First-principles data

| Compound | Symmetry | Theory | Nearest neighbours (Ir–O) [Å] | Nearest neighbours (Sn–O) [Å] | Nearest neighbours (Sr–O) [Å] |
|---|---|---|---|---|---|
| trigonal SrSnIrO6 | P-31c, trigonal | DFT-r2SCAN | 1.93 | 2.07 | 2.54 |